Calculated properties

Formula, Space group, Method, Result
Pd6Si2P, P-6, BEEF-vdW, crystal density 9.08 g/cc; N(EF) 0.21 per eV per atom
Al40Ga8N48:Sn at a strain of −1%, -, HSE (32% exact exchange), mixing energy with respect to the strain-free binaries 20 meV per cation